{"compound": "orthorhombic Ga3K", "space_group": "F222", "system": "v_K^{0} (19-fold site), 24-atom host supercell, K-rich regime", "method": "PBEsol", "E_f [eV]": 1.0}
{"compound": "monoclinic ordered Sn0.25Ge0.75Se2", "space_group": "C2", "system": "v_Ge^{0} (site 2 of 2), 36 atoms/cell", "method": "PBEsol", "calculated max. energy gap near EF [eV]": 0.895, "calculated energy of the lowest unoccupied state relative to the highest occupied state [eV]": 0.895}
{"compound": "monoclinic AuBaSbSe3 (010) surface", "space_group": "P21/m", "system": "4.1 Å slab", "method": "r2SCAN+SOC", "VBM depth below vacuum [eV]": 4.9}
{"compound": "monoclinic SnGe2", "space_group": "Cm", "system": "Si_Sn (next to 1 Ge and 3 Sn), 1 out of 12", "method": "r2SCAN", "remark": "doubtful: the average over energy may be far from the value at the Fermi level itself, and can even change the other way", "mean density of states in a window of roughly ±0.4 eV centred on EF [states/eV per atom]": 0.065}
{"compound": "tetragonal AlZnPd14", "space_group": "P4/mmm", "system": "Pt_Pd (site 1 of 5), 1 out of 28", "method": "r2SCAN-L", "remark": "doubtful: it includes the strain energy of another functional's geometry", "substitution energy E_sub [eV]": 0.0}
{"compound": "monoclinic ordered MgAl1.5Ga0.5O4", "space_group": "Cm", "system": "v_Al^{0} (4-fold site), 56 atoms/cell", "method": "HSE06", "average nearest-neighbor outward relaxation at the defect site [Å]": 0.295, "maximum host-atom displacement Δr_max [Å]": 0.315}
{"compound": "monoclinic Ga5N2As3", "space_group": "C2", "system": "v_N^{0}, 30 atoms/cell", "method": "PBEsol", "mean density of states in a window of roughly ±0.4 eV centred on EF [states/eV per atom]": 0.103}
{"compound": "Ti2CoNiSi2", "space_group": "Pmc21", "method": "mBEEF", "remark": "doubtful: the average over energy may be far from the value at the Fermi level itself, and can even change the other way", "mean density of states in a window of roughly ±0.4 eV centred on EF [states/eV per atom]": 0.673}
{"compound": "cubic RuV2Ti (110) surface", "space_group": "F-43m", "system": "6.4 Å slab", "method": "HSE06", "WF [eV]": 4.6}
{"compound": "CuAg4", "system": "(0001)-oriented film, thickness ≈ 11 Å, indexed as {111} in the underlying cubic cell", "method": "HISS", "mean density of states in a window of roughly ±0.2 eV centred on EF [states/eV per atom]": 0.232}
{"compound": "tetragonal Ni5Pt2Fe3 (110) surface", "space_group": "P4/mmm", "system": "3.7 Å slab", "method": "SevenNet-0 (machine-learned potential)", "surface energy γ [J/m²]": 1.9}
{"compound": "rhombohedral Al2GaIn4As7", "space_group": "R3m", "system": "As_In^{0} (site 2 of 4), 42-atom simulation cell, with respect to the elemental phases", "method": "HSE06", "remark": "doubtful: it includes the strain energy of another functional's geometry", "E_f [eV]": 2.1}